Computed values

formula  space group  system  theory  E_vac − EF [eV]
(210)-oriented cubic LaO₃Ti surface  Pm3̄m, no. 221  top layer O (out of TiO₂), then LaO  r²SCAN  2.50